Q: What does r2SCAN give for YBi2PuO8 [C2/m]?
A: The distance to the next valence band of its spin is 0.22 eV.

Q: What does r2SCAN give for K3NaTc2O8 [C2/m]?
A: The nearest neighbours (Tc–O) is 1.75 Å, the nearest neighbours (Na–O) is 2.35 Å and the nearest neighbours (K–O) is 2.54 Å.

Task: estimate the r²SCAN shifted to the HSE06 gap result for Y5Nb2O12 [C2/m].
Answer: refractive index at long wavelengths 2.21, electronic permittivity 4.88, birefringence at long wavelengths 0.420, birefringence at 589 nm 1.650, onset of direct absorption at 1 per μm 1.74 eV and calculated onset above band gap 0.01 eV

Q: What does r²SCAN shifted to the HSE06 gap give for Li4BeF6 [Cc]?
A: The onset of direct absorption at 1 per μm is 10.31 eV, the calculated onset above band gap is 0.02 eV, the onset of direct absorption at 10 per μm is 10.64 eV, the direct absorption at 589 nm is 0.00 per μm and the efficiency of an ideal solar cell 0.5 μm thick by direct absorption is 0.0 %.

Task: estimate the r²SCAN+rVV10 result for Tl3CeY2S6 [C2/m].
Answer: other spins edge below the valence band top 0.92 eV and other spins edge above the conduction band bottom 0.15 eV

Q: What does r²SCAN+rVV10 shifted to the HSE06 gap give for TlScCl4 [P2/c]?
A: The refractive index at 589 nm (at 40° from c) is 1.88, the refractive index at 589 nm (along b) is 1.96 and the refractive index at 589 nm (at 34° from a) is 1.96.

Q: What does r²SCAN+U shifted to the HSE06 gap give for Fr3VCl6·4H2O [Immm]?
A: The onset of direct absorption at 1 per μm is 6.10 eV, the calculated onset above band gap is 2.59 eV, the onset of direct absorption at 10 per μm is 6.31 eV, the direct absorption at 589 nm is 0.00 per μm and the efficiency of an ideal solar cell 0.5 μm thick by direct absorption is 0.0 %.

Task: estimate the r²SCAN+rVV10 result for SrYbI4 [P2/m].
Answer: distance to the next valence band 0.00 eV

Q: What does r²SCAN+rVV10 give for Rb4TlBr6 [P4/mnc]?
A: The mean Bader charge (Rb) is 0.84 e, the mean Bader charge (Tl) is 0.76 e and the mean Bader charge (Br) is -0.69 e.

Task: estimate the r²SCAN shifted to the HSE06 gap result for Cd4B6O13 [I-43m].
Answer: onset of direct absorption at 10 per μm 5.08 eV, direct absorption at 589 nm 0.00 per μm and efficiency of an ideal solar cell 0.5 μm thick by direct absorption 0.0 %

Task: estimate the r²SCAN shifted to the HSE06 gap result for BaSi7P10 [P1].
Answer: refractive index at 589 nm (nearly perpendicular to the bc plane) 3.50, refractive index at 589 nm (at 32° from c) 3.59 and refractive index at 589 nm (at 15° from b) 3.63

Q: What does r²SCAN + SOC give for Ti4FeRh5 [P4/mmm]?
A: The magnetic anisotropy constant is -0.38 MJ/m³, the magnetic anisotropy energy is -0.34 meV per magnetic atom and the spin magnetisation is 0.27 T.

Q: What does r²SCAN+rVV10 give for C13H8BrI2NO [P-1]?
A: The mean Bader charge (C) is 0.09 e, the mean Bader charge (H) is 0.14 e, the mean Bader charge (O) is -1.22 e, the mean Bader charge (N) is -1.34 e, the mean Bader charge (I) is 0.13 e and the mean Bader charge (Br) is -0.10 e.

Q: What does r2SCAN give for Sc8As3PSe4 [R-3m]?
A: The mean Bader charge (Sc) is 1.65 e, the mean Bader charge (As) is -1.82 e, the mean Bader charge (P) is -1.96 e and the mean Bader charge (Se) is -1.44 e.

Q: What does r2SCAN give for Tb2Ni2Al [Immm]?
A: The mean Bader basin volume (Tb) is 17.9 Å³, the mean Bader basin volume (Ni) is 20.5 Å³ and the mean Bader basin volume (Al) is 16.1 Å³.

Q: What does r2SCAN give for La3Ru2In3 [C2/m] (remark: metallic, and in good metals electrons carry most of the heat)?
A: The bulk over shear modulus is 2.18, the longitudinal sound speed is 3.75 km/s, the transverse sound speed is 2.00 km/s, the mean sound speed is 2.23 km/s, the Debye temperature is 225 K and the minimum lattice thermal conductivity is 0.49 W/(m K).